First-principles data

crystal & case & method & remark & result \\
\hline
NH₂/NH-terminated β-Si₃N₄(0001) (6.0 and 6.0 nm⁻², respectively) & reaction N-H* + BEt3 → N-BEt2* + C2H6 (first ligand exchange), simulation box cross-sectional area: 1.50 nm2 & r2SCAN+rVV10 & charges from the smooth valence density & Bader charge QB (reacting N, TS) -1.87 e; Bader charge QB (reacting H, TS) 0.31 e; Bader charge QB (reacting B, TS) 2.01 e; Bader charge QB (reacting C, TS) -0.40 e \\
clean AlN(112̄0) slab & reaction C3H8(g) → CH(CH3)2* + H* (dissociative adsorption; CH(CH3)2 goes to the Al atom and H to the N atom) at two bonded surface atoms (bare Al and bare N), simulation box cross-sectional area: 1.07 nm2 & r2SCAN+rVV10 & charges from the smooth valence density & Bader charge QB (reacting N, TS) -2.17 e; Bader charge QB (reacting Al, TS) 2.39 e; Bader charge QB (reacting C, TS) -0.50 e; Bader charge QB (reacting H, TS) 0.31 e \\